{"compound": "Co(0001) (bare) versus SiOCH, represented by methylated amorphous SiO2 with 2.8 Si–CH3 and 1.4 OH per nm²", "system": "initial uptake of bis(ethylcyclopentadienyl)ruthenium after the inhibitor butanal (100 Pa; a full layer wherever it stays), precursor at 10 Pa", "method": "transition-state theory on rev-vdW-DF2//r2SCAN+rVV10 (no better than guessing on published processes)", "remark": "this method missed its lab check on sticking probabilities; first steps on ideal surfaces, not a film's selectivity; one patch of a glass that a learned potential made; the slab may have a lower form; this approach missed its lab check on selectivity; uptake on Co(0001) is rough; uptake on SiOCH may be too high", "decadic logarithm of the uptake rate ratio r(Co(0001))/r(SiOCH) at 250 °C": -23.7, "decadic logarithm of the uptake rate ratio r(Co(0001))/r(SiOCH) at 350 °C": -20.6}